Computed values

* DyZnAl (P63/mmc): DFT (r2SCAN) unscreened plasma energy of free electrons 4.39 eV, least unscreened plasma energy over polarisations 3.81 eV, lowest plasmon 13.83 eV, plasmonic quality −ε1/ε2 at 633 nm 0.30, sunlight absorbed by an opaque piece 45 %, daylight through a 10 nm film 43 %